DFT results

We ran DFT-PBEsol on Pca2₁ Hf0.5Zr0.5O2 with Ba on 3.12% and W on 3.12% of the cation sites (stress-free, one quasi-random Hf15Zr15BaWO64 cell, single domain, axis 1 the long one and 3 along the polarization as counted from fluorite) (remark: not checked against measurements) and found that its piezoelectric charge constant d33 is -2.8 pm/V, its piezoelectric charge constant d31 is -6.0 pm/V, its piezoelectric charge constant d32 is -1.5 pm/V, its piezoelectric charge constant d15 is -4.0 pm/V, its piezoelectric charge constant d24 is 9.7 pm/V and its effective piezoelectric coefficient d33,f of a clamped film along c is -5.06 pm/V.
We ran DFT (LDA) on Pca2₁ HfO2 with Al on 9.38% and V on 9.38% of the cation sites (stress-free, one quasi-random Hf26Al3V3O64 cell, single domain, axis 1 the long one and 3 along the polarization as counted from fluorite) (remark: not checked against measurements; functionals disagree widely) and found that its piezoelectric charge constant d33 is -2.6 pm/V and its effective piezoelectric coefficient d33,f of a clamped film along c is -4.58 pm/V.
When cation-deficient wurtzite ZnO with 2.08% of cation sites vacant to compensate Y on 4.17% of cation sites (stress-free, one quasi-random Zn45Y2O48 cell, single domain) is calculated with DFT-PBEsol (remark: the same calculation in r2SCAN+rVV10 missed its lab check), the piezoelectric charge constant d33 is 12.5 pm/V, the piezoelectric charge constant d31 is -5.9 pm/V, the piezoelectric charge constant d15 is -12.6 pm/V and the effective piezoelectric coefficient d33,f of a clamped film along c is 6.67 pm/V.
We ran r2SCAN+rVV10 on polar orthorhombic (Pca21) ZrO2 with Sc on 12.5% of the cation sites and Mo on 6.25% of the cation sites (stress-free, one quasi-random Zr26Sc4Mo2O64 cell, single domain, axis 1 the long one and 3 along the polarization as counted from fluorite) (remark: not checked against measurements; uncertain, as one strain is very soft) and found that its piezoelectric charge constant d33 is -3.2 pm/V, its piezoelectric charge constant d31 is -6.0 pm/V, its piezoelectric charge constant d32 is -3.6 pm/V, its piezoelectric charge constant d15 is -5.9 pm/V and its piezoelectric charge constant d24 is 8.3 pm/V.
We ran DFT-PBEsol on cation-deficient wurtzite ZnO with 2.08% of cation sites vacant to compensate Ge on 2.08% of cation sites (stress-free, one quasi-random Zn46GeO48 cell, single domain) (remark: the same calculation in r2SCAN+rVV10 missed its lab check) and found that its piezoelectric charge constant d33 is 12.1 pm/V, its piezoelectric charge constant d31 is -6.2 pm/V, its piezoelectric charge constant d15 is -13.8 pm/V and its effective piezoelectric coefficient d33,f of a clamped film along c is 6.04 pm/V.
We ran r2SCAN+rVV10 on Pca2₁ ZrO2 with Si on 3.12% and Ce on 3.12% of the cation sites (stress-free, one quasi-random Zr30SiCeO64 cell, single domain, axis 1 the long one and 3 along the polarization as counted from fluorite) (remark: not checked against measurements; uncertain, as one strain is very soft) and found that its piezoelectric charge constant d33 is -3.3 pm/V, its piezoelectric charge constant d31 is -5.2 pm/V, its piezoelectric charge constant d32 is -5.5 pm/V, its piezoelectric charge constant d15 is -2.3 pm/V and its piezoelectric charge constant d24 is 43.3 pm/V.
When w-ZnS:Cd with Cd at 8.33% of cation sites (stress-free, one quasi-random Zn44Cd4S48 cell, single domain) is calculated with DFT-r2SCAN (remark: not checked against measurements), the piezoelectric charge constant d33 is 2.3 pm/V, the piezoelectric charge constant d31 is -1.4 pm/V, the piezoelectric charge constant d15 is -4.2 pm/V and the effective piezoelectric coefficient d33,f of a clamped film along c is 1.35 pm/V.
We ran DFT-HSE06 on Hf0.5Zr0.5O2:Tb (Pca2₁, 6.25% cation-site substitution, 1.56% of O sites vacant for charge balance) (stress-free, one quasi-random Hf15Zr15Tb2O63 cell, single domain, axis 1 the long one and 3 along the polarization as counted from fluorite) (remark: not checked against measurements) and found that its piezoelectric charge constant d33 is -1.6 pm/V, its piezoelectric charge constant d31 is -3.4 pm/V, its piezoelectric charge constant d32 is -2.2 pm/V, its piezoelectric charge constant d15 is -3.6 pm/V, its piezoelectric charge constant d24 is 6.4 pm/V and its effective piezoelectric coefficient d33,f of a clamped film along c is -3.23 pm/V.
We ran DFT-PBEsol on Pca2₁ ZrO2 with Ge on 6.25% and Ti on 6.25% of the cation sites (stress-free, one quasi-random Zr28Ge2Ti2O64 cell, single domain, axis 1 the long one and 3 along the polarization as counted from fluorite) (remark: not checked against measurements; uncertain, as one strain is very soft) and found that its piezoelectric charge constant d33 is -3.9 pm/V, its piezoelectric charge constant d31 is -17.1 pm/V, its piezoelectric charge constant d32 is -5.0 pm/V, its piezoelectric charge constant d15 is -10.9 pm/V and its piezoelectric charge constant d24 is 13.1 pm/V.
When polar orthorhombic (Pca21) Hf0.5Zr0.5O2 with Y on 12.5% of the cation sites and F on 6.25% of the anion sites (stress-free, one quasi-random Hf14Zr14Y4O60F4 cell, single domain, axis 1 the long one and 3 along the polarization as counted from fluorite) is calculated with DFT-PBEsol (remark: not checked against measurements), the piezoelectric charge constant d33 is -2.0 pm/V, the piezoelectric charge constant d31 is -2.3 pm/V, the piezoelectric charge constant d32 is -2.1 pm/V, the piezoelectric charge constant d15 is -2.6 pm/V, the piezoelectric charge constant d24 is 8.3 pm/V and the effective piezoelectric coefficient d33,f of a clamped film along c is -3.47 pm/V.